formula; symmetry; case; method; remark; result
clean W(110); -; "tetrakis(ethylmethylamido)hafnium adsorbed on a full inhibitor layer of pyridine (bound by pyridine → C5H4N* + ½ H2; 4.7 per nm²), less one molecule per cell,, 1.48 nm² of surface per supercell"; rev-vdW-DF2//r2SCAN+rVV10; not checked against measurements; energy change on adsorption of the intact molecule (negative if bound) -0.94 eV
two-atom system of uncharged Be and K in free space; -; lowest electronic state found, relative to the separated-atom limit; scalar-relativistic MP2; not checked against measurements; "potential energy of interaction with the atoms 0.7 Å apart 103.2 eV; potential energy of interaction with the atoms 0.8 Å apart 69.47 eV; potential energy of interaction with the atoms 0.9 Å apart 46.34 eV; potential energy of interaction with the atoms 1 Å apart 31.07 eV; potential energy of interaction with the atoms 1.1 Å apart 21.25 eV; potential energy of interaction with the atoms 1.2 Å apart 15.02 eV"
wurtzite AlN with substitutional Zn (8.33% of cations) and substitutional O (8.33% of anions); -; zero stress, single Al₄₄Zn₄N₄₄O₄ SQS, homogeneous polarization switching via the nonpolar h-BN-like phase; r2SCAN+rVV10; not checked against measurements; "ferroelectric switching barrier 225.7 meV per formula unit; ΔE between final and initial polarization states, E_final − E_initial, with dopants kept on their original sites 8.5 meV per formula unit"
tetragonal (P42/nmc) Hf0.5Zr0.5O2 with Ca on 3.12% of the cation sites and compensating vacancies on 1.56% of the O sites; -; clamped to the polar phase's (111) plane at +1% biaxial strain, in its own lowest orientation, one quasi-random Zr16Hf15CaO63 cell; DFT-LDA; the same calculation in r2SCAN+rVV10 missed its lab check; relative energy (polar Pca2_1 film = 0) 19.3 meV per formula unit
Br atom transfer from adsorbed SiBr₂Cl to the Si-terminated NbSi₂(10-12) surface, leaving SiBrCl*; -; -; optB88-vdW//rev-vdW-DF2; the same calculation in rev-vdW-DF2 missed its lab check; activation energy from the adsorbed reactant 0.16 eV
amorphous indium gallium zinc oxide with an atomic ratio of In:Ga:Zn = 1:1:4; -; Zn atom (bonded to 4 O at 1.95 to 2.08 Å), defect-free, melt-quenched sample 4; r2SCAN with semicore states; "such values missed their lab check; a learned potential made the glass"; QCC C_Q for Zn-67 17.8 MHz
Al₃Ru₂; I4/mmm, no. 139; Co at the Al position (CoAl), Wyckoff position 2a of Al; r2SCAN meta-GGA; it's magnetic in only some functionals; "point-defect relaxation volume from a 245-site supercell calculation -1.0 Å3; nearest defect atom–Ru distance 2.63 Å; net atomic charge of the Co defect atom from Bader analysis 0.32 e; local magnetic moment of the Co defect atom, positive when parallel to the cell's total moment 2.19 μB"
reaction CO* → C* + O* on Mo/Si-terminated tetragonal MoSi2(110); -; -; r2SCAN+rVV10//rev-vdW-DF2; "the same calculation in rev-vdW-DF2 missed its lab check; a much lower path may exist"; "activation energy from the adsorbed reactant 1.69 eV; apparent activation barrier, referenced to the gas-phase reactant -0.39 eV"
antiparallel bilayer of H-WTe2 on H-MoTe2 sliding from AbA BaB to AbA CbC stacking; -; stacking order: bottom → top, anions: uppercase, in-plane lattices: strained to match; DFT-LDA; "not checked against measurements; the LDA lacks long-range dispersion"; interlayer binding energy per unit area in the AbA BaB configuration 15.71 meV/Å²
CCCHCC_ads → CHCC_ads + C2_ads on ScSi(010) (Sc/Si-term., c < a < b); -; -; harmonic transition-state theory on rev-vdW-DF2; this method missed its lab check on barriers; "log10 k_fwd (s⁻¹) at 200 °C 1.6; log10 k_fwd (s⁻¹) at 300 °C 3.6; log10 k_fwd (s⁻¹) at 400 °C 5.1"
single-silanol-terminated (101) surface of α-cristobalite SiO₂ with a hydroxyl density of 4.9 nm⁻²; -; etch step (*O)3SiBr + H2O(g) → (*O)3Si(OH) + HBr(g) (H2O replacing Br), simulation box with 1.63 nm² in-plane area; transition-state theory on HSE06-D3(BJ)//r2SCAN+rVV10 with a CCSD(T) cluster correction; "r2SCAN+rVV10 missed its lab check on barriers; a higher saddle may lie on the way"; "log₁₀ of the barrier-crossing rate (s⁻¹ per free site) from the gas phase at 25 °C and 1 Torr -8.8; log₁₀ of the barrier-crossing rate (s⁻¹ per free site) from the gas phase at 250 °C and 1 Torr -4.5; log₁₀ of the barrier-crossing rate (s⁻¹ per free site) from the gas phase at 600 °C and 1 Torr -2.2; common logarithm of the rate coefficient in s⁻¹ for crossing the barrier from the adsorbed state at 25 °C -7.6; common logarithm of the rate coefficient in s⁻¹ for crossing the barrier from the adsorbed state at 250 °C 0.5; common logarithm of the rate coefficient in s⁻¹ for crossing the barrier from the adsorbed state at 600 °C 4.7"
amorphous InGaZnO4; -; "H atom (of a hydroxyl; nearest O at 0.975 and 1.92 Å; its O has Ga at 1.92 Å (which has 4 O), Zn at 2.16 Å (5 O)) at interstitial H (charge +1; as a hydroxyl; nearest metals Ga at 2.3 Å, Zn at 2.4 Å, Zn at 2.6 Å, In at 2.8 Å and In at 2.8 Å)"; LAK on r2SCAN geometries; "such values missed their lab check, which had only other elements; a learned potential made the glass; includes a lasting rearrangement of the glass"; "C_Q(²H) 0.266 MHz; EFG tensor asymmetry 0.01"
reaction HOCl(g) + e⁻ → ClO⁻(g) + H(g); -; -; CCSD(T)//ωB97X-D3(BJ); not checked against measurements; reaction threshold energy from thermochemistry at 0 K 1.78 eV
CuAl2; I4/mcm; interstitial P; DFT (PBEsol); not checked against measurements; "relative formation energy of P (most stable site = 0) under extreme Cu-rich conditions, at which a native defect forms at no energy cost 1.05 eV; relative formation energy of P (most stable site = 0) under extreme Al-rich conditions, at which a native defect forms at no energy cost 0.98 eV; formation energy relative to the most stable P site, at the midpoint of the chemical potential range 0.82 eV"
SrZrO₃ in its perovskite form; -; film with -2% biaxial strain in the (111) plane, P21/c symmetry, pseudocubic frame with a ≤ b ≤ c, single-domain state at constant strain and 0 K; DFT-LDA; not checked against measurements; "average static dielectric constant 29.5; out-of-plane static dielectric constant 32.6; static dielectric constant along a 29.8; static permittivity εb 29.3; total (ionic + electronic) dielectric constant in the c direction 29.3"
otherwise H-covered Si(110); -; band of the Si-H stretch of SiH bonded to Ge and two Si (one mode per cell) at the reacting site after the step Cl* + H* → HCl(g) (at two bonded surface atoms (Ge-Cl and Ge-H)), 1.3 nm² cell; rev-vdW-DF2; the product may have lower forms; d_avg of the bonds involved in the stretching mode 1.511 Å